bare Ru(0001), tris(acetylacetonato)ruthenium adsorbed on a full inhibitor layer of (dimethylamino)trimethylsilane (bound by SiMe3(NMe2) → SiC5H14N* + ½ H2; 1.9 per nm²), less one molecule per cell,, 1.57 nm² cell, gas at 10 Pa
functional: transition-state theory on r2SCAN+rVV10
remark: not checked against measurements; with estimated vibrations
log10 of the equilibrium fractional coverage by the intact molecule, ignoring reactions (250 °C): -5.1